First-principles data

Formula; Space group; Method; Remark; Crystal density [g cm⁻³]; measured
SrLa6OsI12; R-3; r²SCAN+rVV10; -; 5.18; -
TeSe2O6; P2_1/c; DFT (r2SCAN); -; 4.28; -
cubic Laves phase LuCo2; Fd-3m; DFT (r2SCAN); -; 11.1; -
IrIn6; P4/mmm; DFT (r2SCAN); elastically unstable; 8.68; -
BaAgAuSn2; I-4m2; DFT (r2SCAN); -; 8.42; -
Nb4NiRh4; I4/mmm; DFT (r2SCAN); elastically unstable; 10.2; -
BiMg2VO6; Cmcm; DFT (r2SCAN); -; 5.07; density 5.093 g/cm³ (single crystal, calculated from X-ray cell, single-crystal X-ray diffraction)
SrAg5F8; I-4m2; DFT (r2SCAN); -; 6.20; -
Na8Cu5O10; Cm; DFT (r2SCAN); -; 3.67; -
CuScSnTe3; Cmcm; r²SCAN+rVV10; -; 6.44; -
Mg14NiZn; Amm2; DFT (r2SCAN); -; 2.33; -
CoNiAs; P4/nmm; DFT (r2SCAN); elastically unstable; 8.76; -
C4H8Cl3MnN; Cmc21; r²SCAN+rVV10; -; 1.94; -
Fe14GaGe; Cmmm; DFT (r2SCAN); -; 8.02; -
Ag2Nb3AsS6; Amm2; DFT (r2SCAN); -; 5.47; -
CrW3S8; P-6m2; r²SCAN+rVV10; -; 6.64; -
CeMg12; I4/mmm; DFT (r2SCAN); -; 2.29; -
CoCuSn6; R-3; DFT (r2SCAN); -; 7.51; -
CsH5P2O6; C2/c; DFT (r2SCAN); -; 2.62; -
K2NbCl6 (potassium hexachloroniobate(IV)); P4/mnc; r²SCAN+rVV10; -; 2.69; -
Ce4Fe3B6; R-3m; DFT (r2SCAN); -; 7.34; -
LaGa3Ge; Cmcm; DFT (r2SCAN); elastically unstable; 6.65; -
VZnSn4; P4/mcc; DFT (r2SCAN); elastically unstable; 7.50; -
Pb5Zr4TiO15 (PZT 80/20); P1; DFT (r2SCAN); -; 7.93; -